First-principles data

AlEr2Te (Cmcm), temperature: 300; r2SCAN meta-GGA (remark: without scattering by electrons; metallic, and in good metals electrons carry most of the heat; the lattice part leaves out scattering by electrons, so may be too high); κ_L along the highest-κ direction at 300 K (r2SCAN, BTE) 8.59 W/(m·K); r2SCAN-BTE orientationally averaged lattice thermal conductivity at 300 K in the isotopically pure limit 7.07 W/(m·K); BTE-calculated LTC along the a axis at 300 K using r2SCAN 8.35 W/(m·K); b-axis lattice thermal conductivity at 300 K from the Boltzmann transport equation with r2SCAN 3.81 W/(m·K); c-axis κ_lat at 300 K from first-principles Boltzmann transport (r²SCAN) 8.59 W/(m·K)